Computed values

Task: estimate the LAK on r2SCAN geometries result for an O atom (bonded to 1 In, 1 Ga and 1 Zn at 1.82 to 2.01 Å) in amorphous InGaZnO4 cooled from the melt at 3 K/ps (defect-free quenched configuration #8) (remark: such values missed their lab check; a learned potential made the glass).
Answer: quadrupole coupling C_Q of ¹⁷O 5.31 MHz

Q: What does LAK on r2SCAN geometries give for an O atom (bonded to 2 In and 2 Zn; 3.11 Å from the defect) at interstitial H (charge +1; as a hydroxyl; nearest metals Zn at 2.4 Å, Zn at 2.6 Å, In at 2.7 Å, In at 2.9 Å and Zn at 3.0 Å) in amorphous In-Ga-Zn-O (In:Ga:Zn = 5:1:6) (remark: such values missed their lab check; a learned potential made the glass)?
A: The quadrupole coupling C_Q of ¹⁷O is -2.33 MHz.

Task: estimate the HSE06 on r2SCAN geometries result for an O atom (bonded to 3 In; 2.92 Å from the defect) at an O vacancy holding one H (charge -1; as H on metal; the missing O was bonded to 3 In; nearest metals In at 1.8 Å, In at 1.9 Å, In at 2.2 Å, In at 3.5 Å and In at 3.5 Å) in amorphous In2O3 (remark: such values missed their lab check; a learned potential made the glass; it may ionize in a larger cell; metals trap two of the electrons, and in HSE06 such forms are almost never as stable as charge +1).
Answer: quadrupole coupling C_Q of ¹⁷O 5.52 MHz

Task: estimate the HSE06 on r2SCAN geometries result for an O atom (bonded to 2 In and 2 Zn; 2.89 Å from the defect) at an O vacancy (charge 0; the missing O was bonded to 2 In and 2 Zn; nearest metals Zn at 1.6 Å, Zn at 1.8 Å, In at 1.9 Å, In at 2.8 Å and Zn at 2.9 Å) in a-In-Zn-O (cation ratio In:Zn = 1:3) (remark: such values missed their lab check; a learned potential made the glass).
Answer: quadrupole coupling C_Q of ¹⁷O -3.14 MHz

Q: What does LAK on r2SCAN geometries give for an O atom (bonded to 2 In, 1 Ga and 1 Zn; 2.44 Å from the defect) at an O vacancy (charge 0; the missing O was bonded to 2 Ga and 1 Zn; nearest metals Ga at 1.4 Å, Ga at 1.7 Å, Zn at 2.0 Å, Zn at 3.0 Å and In at 3.2 Å) in amorphous In-Ga-Zn-O (In:Ga:Zn = 2:1:2) (remark: such values missed their lab check; a learned potential made the glass)?
A: The quadrupole coupling C_Q of ¹⁷O is -3.65 MHz.

Q: What does HSE06 on r2SCAN geometries give for an O atom (bonded to 3 Ga; 3.75 Å from the defect) at an O vacancy holding one H (charge -1; as H on metal; the missing O was bonded to 3 Ga; nearest metals Ga at 1.7 Å, Ga at 1.9 Å, Ga at 2.2 Å, Ga at 2.7 Å and Ga at 3.2 Å) in amorphous Ga2O3 (remark: such values missed their lab check; a learned potential made the glass; metals trap two of the electrons, and in HSE06 such forms are almost never as stable as charge +1)?
A: The quadrupole coupling C_Q of ¹⁷O is 3.54 MHz.

Q: What does r2SCAN with semicore states give for an O atom (bonded to 2 In, 1 Ga and 1 Zn at 1.87 to 2.59 Å) in amorphous In-Ga-Zn-O (In:Ga:Zn = 2:2:1) (defect-free quenched configuration #2) (remark: such values missed their lab check; a learned potential made the glass)?
A: The quadrupole coupling C_Q of ¹⁷O is -3.23 MHz.

Q: What does HSE06 on r2SCAN geometries give for an O atom (bonded to 3 In and 1 Ga; 3.90 Å from the defect) at an O vacancy holding two H (charge +2; as one H on metal and a hydroxyl; the missing O was bonded to 2 In, 1 Ga and 1 Zn; nearest metals Ga at 1.9 Å, Zn at 2.4 Å, In at 2.7 Å, In at 3.0 Å and In at 3.7 Å) in amorphous In-Ga-Zn-O (In:Ga:Zn = 3:2:1) (remark: such values missed their lab check; a learned potential made the glass)?
A: The quadrupole coupling C_Q of ¹⁷O is 3.45 MHz.

Q: What does r²SCAN give for an O atom (bonded to 3 In and 1 Ga; 3.12 Å from the defect) at interstitial H (charge -1; as a hydroxyl; nearest metals Ga at 2.5 Å, In at 2.6 Å, In at 2.7 Å, Ga at 2.8 Å and In at 3.1 Å) in amorphous In-Ga-Zn-O (In:Ga:Zn = 4:1:1) (remark: such values missed their lab check; a learned potential made the glass; metals trap two of the electrons, and in HSE06 such forms are almost never as stable as charge +1; includes a lasting rearrangement of the glass)?
A: The quadrupole coupling C_Q of ¹⁷O is -1.31 MHz and the field-gradient asymmetry η is 0.74.

Task: estimate the r²SCAN result for an O atom (bonded to 3 In and 1 Ga; 2.33 Å from the defect) at an O vacancy (charge +2; the missing O was bonded to 1 In and 3 Ga; nearest metals In at 2.0 Å, Ga at 2.3 Å, Ga at 2.5 Å, Ga at 2.6 Å and Ga at 2.9 Å) in a-In-Ga-O (cation ratio In:Ga = 1:1) (remark: such values missed their lab check; a learned potential made the glass).
Answer: quadrupole coupling C_Q of ¹⁷O 2.90 MHz and field-gradient asymmetry η 0.68

Q: What does HSE06 on r2SCAN geometries give for an O atom (bonded to 3 Zn at 1.87 to 1.89 Å) in a-Ga-Zn-O (cation ratio Ga:Zn = 1:1) (defect-free quenched configuration #1) (remark: such values missed their lab check; a learned potential made the glass)?
A: The quadrupole coupling C_Q of ¹⁷O is 4.35 MHz.

Task: estimate the HSE06 on r2SCAN geometries result for an O atom (bonded to 2 Ga and 2 Zn; 3.34 Å from the defect) at an O vacancy holding one H (charge -1; as H on metal; the missing O was bonded to 3 Ga; nearest metals Ga at 1.4 Å, In at 2.1 Å, Zn at 2.4 Å, Ga at 3.3 Å and Ga at 3.4 Å) in amorphous In-Ga-Zn oxide (In:Ga:Zn = 1:3:2) (remark: such values missed their lab check; a learned potential made the glass; metals trap two of the electrons, and in HSE06 such forms are almost never as stable as charge +1).
Answer: quadrupole coupling C_Q of ¹⁷O 3.42 MHz